Compound	Symmetry	System	Theory	Remark	Result
(100) surface of TiN, initially bare, where 2.8 N per nm² are each replaced by 3 F	-	recoil ejection of F from the surface, 0.71 nm² slab at 0 K, F launched at 7.93 eV along the outward normal from 2.13 Å below the top atom, 4 bonds to substrate Ti, single run	r²SCAN molecular dynamics	the fragment may still share charge with the slab where its flight was stopped	gain in potential energy (at 54.36 fs) 5.09 eV; gain in potential energy (at 65.52 fs) 5.34 eV
HCOOH adsorbed on Rh(211) already carrying 2.8 CH2CHCH2 adsorbates per square nanometre	-	surface cell area 1.07 nm²	r²SCAN+rVV10//rev-vdW-DF2	the same calculation in rev-vdW-DF2 missed its lab check on clean surfaces; the slab's lower magnetic state isn't used	adsorption energy (negative if bound) -0.79 eV; change in adsorption energy from the clean surface (positive if weaker) 0.41 eV
clean (100) surface of NiO	-	ligand transfer O* + SOCl2 → O-SOCl* + Cl*, which hands Cl to a top Ni atom (originally bonded to 5 O), 1.38 nm² surface cell	rev-vdW-DF2//r²SCAN+rVV10	not checked against measurements; a higher saddle may lie on the way; the saddle covers only a later part of the step; the saddle may be that of another motion	transition-state energy (relative to the separated reactants) -1.34 eV
TiB2	P6/mmm	Cl trapped at a vacancy of B, Cl next to 3 B and 6 Ti, including the vacancy's formation, Cl taken from Cl2 gas, removed B referred to the pure element	DFT (r2SCAN)	not checked against measurements	solution energy (without zero-point energy) 8.85 eV; solution energy (with zero-point energy) 8.89 eV
bare NiAl(110)	-	ordered monolayer of the amine C4H11N (R-NH2 → RNH2*, R = butyl)	BEEF-vdW on rev-vdW-DF2 geometries	not checked against measurements; a small difference, which magnifies errors	reaction energy per added molecule (on going from 3.46 to 4.33 per nm², negative if favourable) -0.4 eV
a-In–Ga–Zn–O with cation ratio In:Ga:Zn = 1:4:1	-	hydroxyl's O at interstitial H (charge +1)	r²SCAN ΔSCF	a learned potential made the glass; without the cell's charged background, about 0.2 eV higher per unit of positive charge; some sites include a lasting rearrangement of the glass	core-level O 1s binding-energy shift (relative to its element's mean in the defect-free film, mean over the 3 sites where it's bonded to 1 In and 2 Ga) 1.47 eV; core-level O 1s binding-energy shift (relative to its element's mean in the defect-free film, mean over the 4 sites where it's bonded to 1 In, 1 Ga and 1 Zn) 1.53 eV
a-In–Ga–Zn–O with cation ratio In:Ga:Zn = 3:1:2	-	O atom (neighbours Zn at 2.02 Å (which has 4 O), In at 2.10 Å (5 O), In at 2.17 Å (5 O), Zn at 2.39 Å (5 O)), undefected host, quenched structure no. 5, broadening width 1 eV, energies corrected to reproduce the experimental peak in ZnO	r²SCAN with half a core hole	such values missed their lab check; a learned potential made the glass	onset of the O K-edge absorption (where the cross-section reaches 0.25 Mb) 530.77 eV; centroid of the O K-edge absorption (over 528 to 548 eV) 538.30 eV; peak energy of the O K-edge absorption (1st of 3 peaks) 532.8 eV; peak energy of the O K-edge absorption (2nd of 3 peaks) 535.0 eV; peak energy of the O K-edge absorption (3rd of 3 peaks) 542.8 eV
aqueous cleavage of the Ga-O bond of Ga(OH)2(H2O)-OSn(OH)3 (a cluster model of an oxide of In, Ga, Zn or Sn, such as IGZO or ITO) by HF2⁻	-	3 added explicit waters, c(etchant) = 1 mol/L, via initial addition of the new group to the metal	LC-ωPBE-D3(BJ)/SMD//B3LYP-D4	this method missed its lab check; the change with temperature is unreliable; the metal has fewer neighbors than in many solids, so may react far more easily than its film; the metal may hold too few waters; ωB97M-V's barriers on metals are below measured ones; forms with a further bridge, which can be much lower, were left out	log10 of the Eyring rate per bond in s⁻¹ (80 °C, 1 mol/L of etchant) 7.7
hydroxylated monoclinic HfO2(001) surface (7.6 bridging OH/nm²)	-	O atom (bonded to H and C; accepting an H bond from O, donating an H bond to O) of intact adsorbed hexafluoroacetylacetone (enol), at a coverage of 0.95/nm²	r²SCAN+rVV10	at best metastable, as a reacted form is lower	bond length O-H 0.97 Å; bond length O-C 1.41 Å; hydrogen-bond length from H to its acceptor (accepted from O) 1.92 Å; hydrogen-bond length from H to its acceptor (donated to O) 2.14 Å; height above the adsorbate-free surface's top heavy atom 1.7 Å
amorphous HfSiO4	-	reaction Hf-O + H2S → Hf-SH + H-O of one molecule with one Hf-O bond, at one 2.02 Å bond picked as typical, with the attacked Hf bonded to 6 O, and the leaving O to 3 Hf at angles of 113° and 147° to the bond	r²SCAN on r²SCAN+rVV10 geometries	not checked against measurements; a learned potential made the glass; other bonds change too; the search is unsure in glasses with a metal; includes a lasting rearrangement of the glass	energy of the molecule beside the bond before it reacts (relative to the free gas and the empty glass) 0.94 eV
Re	P63/mmc	F trapped at a vacancy	RPBE on rescaled r²SCAN geometries	not checked against measurements	log10 of the vacancies per host atom needed to trap half of the F (100 °C) -49.1; log10 of the vacancies per host atom needed to trap half of the F (400 °C) -27.5; log10 of the vacancies per host atom needed to trap half of the F (800 °C) -17.4
amorphous indium-zinc oxide (2:1 In:Zn)	-	O atom (bonded to 2 In and 1 Zn; 3.30 Å from the defect) at interstitial H (charge +1; as a hydroxyl; nearest metals In at 2.7 Å, In at 2.8 Å, Zn at 2.8 Å, In at 2.9 Å and In at 3.1 Å)	LAK on r²SCAN geometries	such values missed their lab check; a learned potential made the glass	quadrupole coupling C_Q of ¹⁷O 4.16 MHz
MgZnO2:Zr (Pmc2₁, No. 26) with Zr substituting for 3.12% of the Mg (6.6×10²⁰ cm⁻³)	-	atomically ordered alloy, neutral dopants on a regular lattice, r2SCAN cell of the dopant-free crystal, SOC off	DFT (r2SCAN)	not checked against measurements	shift of the valence band edge on doping (aligned at the host's cores) -0.011 eV; spectral weight kept by the valence band edge 90 %; share of the valence band edge on Zr 0.0 %; shift of the conduction band edge on doping (aligned at the host's cores) -0.078 eV; spectral weight kept by the conduction band edge 98 %; share of the conduction band edge on Zr 0.9 %
baddeleyite (zirconium dioxide)	-	point defect Mg_Zr, N↑ − N↓ equivalent to 0 μB at q = 0 and 1 μB at q = -1	DD-r²SCAN	one charge is never the lowest (negative U); such values missed their lab check	relaxation energy (charge -1, from the geometry of charge 0) 4.05 eV
perfect crystal of hcp Ru	-	T = 0 K, uniaxial strain along the (10-13) normal, lateral lattice fixed and shear held at zero, smallest cell, slip excluded	RPBE	not checked against measurements	ideal tensile strength (the highest normal stress) 35.4 GPa
SiHMe3 adsorbed on fluorinated anatase TiO2(101), with 5.2 terminal F and 5.2 bridging F per nm²	-	coverage 0.86 per nm², intact	r²SCAN+rVV10	not checked against measurements; at best metastable, as a reacted form is lower in r2SCAN+rVV10	adsorption energy (negative if bound) -0.38 eV
β-gallium(III) oxide	-	N_O-v_Ga, Ga site: 4-fold O coordination, mean distance 1.84 Å, O site: 3-fold Ga coordination, mean distance 1.87 Å, net moment 0 μB (q = -2) and 1 μB (q = -3)	HISS	one charge is never the lowest (negative U); a lower electronic state was found; the pair isn't bound at some charges; other motions may carry the capture; one vibration describes it poorly; the host also self-traps holes; from an extrapolated curve; such barriers missed their lab check, and real ones can be far lower	Marcus capture barrier (hole capture at charge -3) 0.00 eV
tungsten	Pm-3n, no. 223	vacancy-trapped carbon, the lowest of the inequivalent W sites, C next to 6 W, including the vacancy's formation, C taken from diamond	DFT (r2SCAN)	not checked against measurements	solution energy (without zero-point energy) 3.89 eV
4H-silicon carbide	-	O_C-v_C, hexagonal and quasi-cubic C sites, net spin 0 μB at charge 0 and 1 μB at charge -1, metastable configuration at charge 0	DD-r²SCAN + one-dimensional multiphonon theory with HSE06 coupling	from an extrapolated curve; such values missed their lab check badly, and real capture can be far faster	direct multiphonon capture cross-section at 300 K (electron capture at charge 0) 2.7e-15 cm²
magnesium oxide	Fm-3m, no. 225	Ti_Mg-v_O, charge 0, spin 1, about C4v symmetry, nucleus: Ti with 5 O at 2.14 to 2.27 Å, part of the defect and with the most spin	hybrid DFT (HSE06)	transition-metal guests' couplings missed their lab check; much of the isotropic part may be the PAW potential's error; the orbital term is left out, and may be large	principal ⁴⁷Ti hyperfine value (smallest in size) 9.48 MHz; principal ⁴⁷Ti hyperfine value (middle in size) 31.5 MHz; principal ⁴⁷Ti hyperfine value (largest in size) 31.5 MHz; core-polarization part of the isotropic ⁴⁷Ti hyperfine coupling 46.5 MHz
zinc-blende gallium arsenide	F-43m, no. 216	point defect Mn_Ga, charge 0, spin 2, about C3v symmetry, nucleus: As with 4 Ga at 2.45 to 2.46 Å, 6.2 Å from the atom with the most spin, mean of 3 alike	DD-PBE0 on HSE06 geometries	-	quadrupole coupling eQVzz/h of ⁷⁵As 6.57 MHz; net spin on the atom (in its Voronoi cell) -0.019 electrons
cobalt disilicide	Fm-3m, no. 225	(111) cleavage with Zr replacing Co atoms at the fracture plane, fluorite prototype, 2.05 Zr/nm² or 1 per 4 primitive cells in the plane, uncharged cell, cleavage between planes with d = 1.53 Å, Si outermost on both fracture surfaces	PBEsol on rescaled r²SCAN geometries	not checked against measurements	change in the rigid work of separation per Zr atom (from the pure crystal's) -0.79 eV; peak traction (in rigid separation, estimated at r2SCAN's peak opening) 27.4 GPa; relative change in the peak traction (from the pure crystal's, estimated at r2SCAN's peak opening) -6.1 %
H2O2-induced oxidation in water of the Ga–P linkage in a GaCl2(H2O)–PH2 cluster representing GaP	-	multistep oxidation in 1 M etchant with 3 extra explicit solvent waters	LC-ωPBE-D3(BJ)/SMD//B3LYP-D4	this method missed its lab check; includes the metal's uptake of water; the metal may hold too few waters	Gibbs energy of the first transition state relative to the separated reactants (H transfer, 25 °C) 50.6 kJ/mol; Gibbs energy of the first intermediate relative to the separated reactants (with the bond whole and no new group other than water on the metal, 25 °C) 11.8 kJ/mol; Gibbs energy of the second transition state relative to the separated reactants (Ga-O forms and 3 H transfers, 25 °C) 55.1 kJ/mol; Gibbs energy of the second intermediate relative to the separated reactants (with the bond whole and a new group other than water on the metal, 25 °C) 12.2 kJ/mol; Gibbs energy of the third transition state relative to the separated reactants (P-O forms, Ga-P breaks, O-O breaks and H transfer, 25 °C) 115.2 kJ/mol
Ge dangling bond backed by Si_2Ge, with added F, in the interface region of SiO2 on a strain-relaxed Si0.75Ge0.25(001) substrate	-	z = 0.9 Å into Si0.75Ge0.25, with z = 0 at interface 1	HISS	one site in one model; shallow levels aren't counted; a lower structure may be missing	stable charge across the gap of Si0.75Ge0.25 0.00 e
β-Si3N4 (0001) with surface densities of 6.0 nm⁻² for NH2 and 6.0 nm⁻² for NH	-	O atom (in a molecule with no bond to the surface; bonded to C and Si; accepting an H bond from N; one of 3 alike) of intact adsorbed SiPh(OMe)3, at a coverage of 0.67/nm²	HSE06 ΔSCF on r²SCAN+rVV10 geometries	its lab check passed, but had no case like this	core-level O 1s binding energy (from the vacuum level of the adsorbate-free surface, calibrated to one measured line) 537.01 eV
Sn-doped polar orthorhombic ZrO2 (Pca2₁) with Sn on 6.25% of cation sites	-	one Zr30Sn2O64 quasi-random supercell as a single-domain (111) film, equibiaxial strain of 0%, Voigt axes set with 1 on the long axis and 3 on the polarization vector counted from the fluorite structure	r²SCAN+rVV10	not checked against measurements	piezoelectric constant e33 -2.09 C/m²; piezoelectric constant e31 -2.42 C/m²; piezoelectric constant e32 -2.18 C/m²; piezoelectric constant e15 -0.37 C/m²; piezoelectric constant e24 0.61 C/m²
germanium	Fd-3m, no. 227	ordered substitutional alloy with B occupying 1/16 of the Ge sites, cell formula Ge15B, SG F-43m, charge 0, shear plane (111), shear direction [11-2], other σij = 0	DFT (r2SCAN)	not checked against measurements; earlier instabilities weren't tested	ideal shear strength (first peak of the true stress) 6.88 GPa; engineering shear strain at the peak stress 26 %; change in the ideal shear strength from the pure host's 11.1 %
a-In–Ga–Zn–O with cation ratio In:Ga:Zn = 1:3:6	-	O atom (bonded to 2 Ga and 2 Zn at 1.89 to 2.50 Å), sample 6, generated by quenching, no defect introduced	HSE06 on r²SCAN geometries	such values missed their lab check; a learned potential made the glass	quadrupole coupling C_Q of ¹⁷O -2.78 MHz
wurtzite Al0.67Sc0.33N(0001) thin-film capacitor with its top and bottom Mo(110) electrodes shorted together	-	8 cation planes thick, ordered alloy with zigzag chains of the rarer cation, bcc Mo strained to fit the film, abrupt single-domain model, with 1/3 H added for each outermost cation at its top interface, polarized toward the top interface, at the interface that the polarization points away from	r²SCAN+rVV10	not checked against measurements	areal density of contacts from the film's Sc to the electrode's Mo 15.7 per nm²; shortest length of contacts from the film's Sc to the electrode's Mo 2.74 Å; mean length of contacts from the film's Sc to the electrode's Mo 3.28 Å
reaction SiH3N(CH3)2* → SiH2N(CH3)2* + H* on Ru/Si-terminated CsCl-type RuSi(110) with 3.1 PF3 per nm² preadsorbed	-	surface cell area 0.97 nm²	rev-vdW-DF2	-	Si-H distance in the transition state (breaking bond) 3.31 Å; magnitude of the transition state's imaginary frequency (rigid slab) 441 cm-1; net Bader charge on the adsorbate in the transition state -0.05 e; zero-point correction to the forward barrier -0.07 eV
AlH(iPr-amd) adsorbed on Al-terminated Ni2Al3(10-11)	-	iPr-amd: N,N'-diisopropylacetamidinate	rev-vdW-DF2	this method missed its lab check	formation energy (against Al(s), CH4(g), NH3(g) and H2(g)) 4.01 eV
capture of a free electron by vapor-phase PCl2(NiPr2) with dissociation to PCl2⁻ + NiPr2	-	-	PBE0-D3(BJ)//ωB97X-D3(BJ)	not checked against measurements	thermochemical threshold energy at 0 K 1.47 eV